According to r2SCAN+rVV10, H2O/α-cristobalite SiO2(101) with 4.9 F nm⁻² (intact molecule, surface coverage 0.61 nm^-2) has a shortest nonbonded distance from adsorbate O to surface Si of 3.16 Å and a largest change in O-H bond length on adsorption of 0.002 Å.